DFT results

We ran HSE06 hybrid DFT on rhombohedral AuScO2 [#166] and found that its calculated minimum direct band gap is 2.95 eV, its calculated band gap with SOC is 2.69 eV, its ρ is 8.23 g cm⁻³ and its energy above the lowest-energy combination of other phases is 18 meV per atom.
We ran r²SCAN+rVV10 on Tc4C [P-3m1] and found that its E_form is 0.12 eV/atom.
We ran r2SCAN meta-GGA on palmierite-type Ba3Nb2O8 and found that its ρ is 5.32 g cm⁻³ and its cohesive energy per atom is 6.37 eV/atom.
We ran r²SCAN, for the best-conducting or the mean polarisation on Li2NiRu3Si2 [P-4m2] (wavelength: 633, thickness: 10) and found that its energy of the lowest-lying plasmon mode for the most conducting or the mean polarization is 22.06 eV.
We ran r2SCAN meta-GGA on cubic NaTcO3 [#221] and found that its atomic volume is 11.2 A^3/atom.
We ran DFT (PBEsol) on cubic Ta2CrRu [#225] and found that its ρ(300 K) is 8.9 uOhm cm.
We ran DFT (PBEsol) on tetragonal Sc2TiIrPt2 [#99] and found that its ρ is 12.20 g cm⁻³ and its N(EF) is 0.67 per eV per atom.
We ran r2SCAN meta-GGA on cubic Li17Sr6Si6 [#225] (remark: the magnetic order is undecided) and found that its net magnetic moment μ is 0.02 μB/atom.
We ran phonons alone in r²SCAN, at 300 K on CaRu2Al2B [P4/mmm] and found that its electron MFP at 300 K from r²SCAN is 8.8 nm.
When hexagonal CeRh6Si4 [#187] is calculated with DFT-LDA, the attenuation length at a wavelength of 30.4 nm from time-dependent DFT is 16.3 nm, the attenuation length at a wavelength of 58.4 nm from time-dependent DFT is 7.6 nm, the TDDFT reflectance at 30.4 nm is 1.4 % and the TDDFT reflectance at 58.4 nm is 16.0 %.
When monoclinic Cs2S2O5 [#15] is calculated with r²SCAN+rVV10, the net magnetic moment μ is 0.00 μB/atom.
When trigonal Li2ZrN2 [#164] is calculated with r2SCAN meta-GGA, the electronic dielectric constant is 6.81, the lowest optical phonon frequency is 199 cm-1, the highest Γ-point phonon frequency including LO–TO splitting is 693 cm-1, the maximum principal refractive index n_max is 2.78 and the largest principal Born effective charge of Zr is 6.17 e.